We ran PBE0-D3(BJ)/SMD//B3LYP-D4 on aqueous Zr-O scission with H3PO4 as the etching species (Zr(OH)3-OZr(OH)3 cluster for ZrO2) (1 further explicit water, etchant at 1 M, pathway in which the metal is attacked first by the new group) (remark: this method missed its lab check; includes the metal's uptake of water; the metal may hold too few waters; forms with a further bridge, which can be much lower, were left out) and found that its ΔGRC relative to isolated reactants (T = 25 °C) is -44.8 kJ/mol, its Gibbs free energy of the first intermediate (bond intact, new non-water ligand on the metal) relative to the separated reactants at 25 °C is -80.7 kJ/mol, its G_rel of the 2nd TS (H transfer, 25 °C, reference: reactants at infinite separation) is -63.6 kJ/mol, its Gibbs free energy of the second intermediate (bond intact, new non-water ligand on the metal) relative to the separated reactants at 25 °C is -80.2 kJ/mol, its ΔG(TS3, Zr–O formation) vs. separated reactants at 25 °C is -60.3 kJ/mol and its ΔG(separated reactants → Int3, 25 °C) with the bond unbroken and a new metal-bound group other than H₂O is -92.8 kJ/mol.

When C on O's site with added H near the interface of amorphous Al2O3 on amorphous In3GaZn2O8 (0.3 Å into the amorphous Al2O3 from interface 1) is calculated with HISS (remark: one site in one model; a metastable level in HSE06; the glass itself may hold the carrier; the same calculation in HSE06 missed its lab check), the defect level (0/-1) above EV of a-In3GaZn2O8 is 2.21 eV.

We ran RPBE ΔSCF on r²SCAN+rVV10 geometries on a C atom (in CO; bonded to O, and to 3 Ni of the surface) of reacted Mo(CO)6 (split into C5MoO5 (on Ni) and CO (on Ni)) on clean Ni(111) surface (adsorption density 1.20 nm⁻²) (remark: its lab check passed, but had no case like this; other products may be lower) and found that its C 1s core-level binding energy relative to EF (calibrated against one experimental peak) is 285.20 eV.

We ran r2SCAN on an O vacancy near the amorphous SiO2/β-Ga2O3(-201) interface (1.2 Å into the β-Ga2O3 from interface 2, at a site bonded to 3 Ga + 1 Si) (remark: one site in one model; a metastable level in HSE06; not converged with the cell's size; the same calculation in HSE06 missed its lab check) and found that its (+2/+1) charge transition level above the VBM of β-Ga2O3 is 2.87 eV.

When a Zn atom (with a share of the trapped electrons; neighbours O at 1.97, 2.04 and 2.13 Å; nearest metal In at 2.57 Å; 2.4 Å from the defect) at interstitial H (charge -1; as a hydroxyl; nearest metals Zn at 2.4 Å, Zn at 2.4 Å, Zn at 2.4 Å, Ga at 2.6 Å and In at 2.7 Å) in amorphous mixed oxide of indium, gallium and zinc in the atomic proportions 1:3:2 is calculated with r2SCAN (remark: not checked against measurements; a learned potential made the glass; metals trap two of the electrons, and in HSE06 such forms are almost never as stable as charge +1; includes a lasting rearrangement of the glass; without the cell's charged background, about 0.2 eV higher per unit of positive charge; with the core hole its sign may differ), the Zn 1s BE shift (initial state only) vs. mean Zn BE of the defect-free film is 0.26 eV and the Zn 1s binding energy shift in the initial-state approximation, relative to the same atom without the defect is 0.28 eV.

We ran r2SCAN on one P atom captured by the Ti monovacancy in orthorhombic TiSi2 (space group Cmcm) (remark: not checked against measurements; the lowest interstitial has a host atom off its site, which may take a high barrier to reach; in the undisturbed crystal it would dissolve less, bind to vacancies more strongly and perhaps move faster) and found that its base-10 logarithm of the number of vacancies per host atom needed to bind half of the phosphorus atoms at 100 °C is -38.2, its base-10 logarithm of the number of vacancies per host atom needed to bind half of the phosphorus atoms at 400 °C is -21.2 and its base-10 logarithm of the number of vacancies per host atom needed to bind half of the phosphorus atoms at 800 °C is -13.3.

We ran PBEsol on interstitial Ga (Ga_{i}) diffusion in wurtzite BeO (path: the lowest for long-range travel within one plane, charge +1) (remark: a rival form or path lies close; not checked against measurements) and found that its lowest principal value of the elastic dipole difference, saddle point minus orientation-averaged ground state (positive = expansive) is -2.4 eV, its ΔP2 (ΔP1 ≤ ΔP2 ≤ ΔP3), principal values of the saddle-point elastic dipole minus the orientation-averaged ground-state dipole, positive = expansive is 3.4 eV and its largest eigenvalue of ΔPij = Pij(saddle) − ⟨Pij(ground state)⟩ averaged over orientations (positive for lattice expansion) is 10.0 eV.

When an O atom (neighbours In at 2.05 Å (which has 4 O), In at 2.12 Å (6 O), In at 2.15 Å (6 O); 2.65 Å from the defect) at interstitial H (charge -1; as H on metal; nearest metals In at 2.0 Å, In at 2.1 Å, In at 2.1 Å, In at 2.4 Å and In at 4.0 Å) in amorphous InGaO_x (In/Ga = 3/1) is calculated with r²SCAN ΔSCF (remark: not checked against measurements; a learned potential made the glass; usually not the lowest form at this charge; without the cell's charged background, about 0.2 eV higher per unit of positive charge), the O 1s core-level binding energy shift relative to the O average in the defect-free film is -0.13 eV.

When a Ga vacancy near the interface of SiO2 on the polar faces of Al0.25Ga0.75N (5.8 Å into the Al0.25Ga0.75N from interface 1, the metal face, (0001), of Al0.25Ga0.75N against SiO2, at a site bonded to 4 N) is calculated with HSE06 (remark: one site in one model; the defect moves or rebonds away from this site), the integrated spin density in charge state +4 is 1 μ_B, the closest N–N distance across the vacancy at charge +4 is 1.11 Å and the largest atomic Hirshfeld spin population, on N, charge state +4 is 0.72 μ_B.

We ran DD-PBE0 on HSE06 geometries on the N_{O}-Ca_{Y} associate in cubic Y2O3 (space group Ia-3) (charge +1, spin 1/2, on the Y site with 6 O at a mean 2.28 Å, about C1 symmetry, nucleus: Y with 6 O at 2.18 to 2.52 Å, 3.36 Å from the atom with the most spin) and found that its integrated spin magnetization in the atom's Voronoi volume is 0.004 electrons.

We ran r2SCAN on vacancy-mediated migration of Ir in hexagonal WC (space group P-6m2) (occupying the C lattice site, associated with a missing C atom) (remark: not checked against measurements; activation energies built on it missed their lab check) and found that its migration barrier within the (001) plane is 4.23 eV, its upper-bound activation energy for migration in three dimensions is 5.10 eV and its highest transition-state energy among the impurity hops, referenced to the ground-state impurity–vacancy complex is 4.23 eV.

When perovskite BaTiO3 with 1 La and 1 Na both substituting for Ba per 8 formula units (lowest-energy config. found, stress = 0, SG Cm) is calculated with r²SCAN+rVV10 (remark: not checked against measurements), the calculated energy band gap is 2.59 eV.

We ran PBEsol on Ca diffusion along the Σ5 (210)[001] symmetric tilt grain boundary in fcc Rh (remark: the same calculation in r2SCAN missed its lab check; may depend on the cell's width) and found that its activation energy in the easiest direction minus the bulk value is -0.49 eV and its activation energy in the easiest direction minus the bulk value, plus the segregation energy is -2.42 eV.

We ran HSE06 on the Li_{B} defect in c-BN and found that its emission bandwidth at 300 K for electron capture by a center of charge -1 is 0.62 eV.

We ran PBEsol ΔSCF on r²SCAN geometries on an Al atom (bonded to 3 O at 1.75 to 1.86 Å and 1 N at 1.83 Å; bonded to the added N; 2.9 Å into the amorphous Al2O3 from the electrode's outer plane) at N on O's site (1.9 Å into the amorphous Al2O3 from the electrode's outer plane) in a stack of a-Al2O3 between two TiN(001) contacts (5.2 extra O/nm²) (remark: atoms' shifts narrowly missed their lab check; one small model of the interface; the stack has a lower, rebuilt form; the shift's zero is unsure by a few tenths of an eV; the frozen core made Al's shifts 12% off in test molecules) and found that its Al 2p CLS vs. the mean BE 3–5.5 Å from the metal in defect-free a-Al2O3 is -0.76 eV, its initial-state component of the Al 2p CLS vs. the mean line in defect-free a-Al2O3 at 3–5.5 Å from the metal is -0.44 eV and its final-state contribution to the Al 2p core-level shift relative to the average line 3 to 5.5 Å from the metal in defect-free amorphous Al2O3 is -0.32 eV.

We ran r²SCAN ΔSCF on r²SCAN+rVV10 geometries on a Cl atom (in Cl2HSi; bonded to Si; one of 2 alike) of reacted SiHCl3 (split into Cl2HSi (on P) and Cl (on In)) on bare InP(110) (coverage 0.68 per nm²) (remark: its lab check passed, but had no case like this; other products may be lower) and found that its Cl 2p3/2 core ionization energy (relative to the vacuum level of the surface with no adsorbate, calibrated using one experimental peak) is 205.05 eV.